We ran LDA on CaYPt2 (P4/mmm) and found that its mean atomic volume is 19.9 Å³ per atom. We ran AM05 on Sr2LaNbO6 (R-3) and found that its mean atomic volume is 15.2 Å³ per atom. We ran HISS+SOC on Cu4TiTe4 (I-42m) (+0.75% uniaxial strain along [110]) and found that its calculated lowest direct bandgap is 1.883 eV. We ran DD-r2SCANH on MgIn2GeN4 (I-4) (on the lattice of MgGa2GeN4) and found that its calculated energy band gap is 3.24 eV.